Simulation summary

DFT-r2SCAN gives LaPtZn₂ (space group Cmcm) (spin polarisation off) a volume of 20.0 Å³ per atom.
DFT-r2SCAN predicts that Nd₂O₂Se (space group P3̄m1) has an energy of formation of -3.32 eV per atom.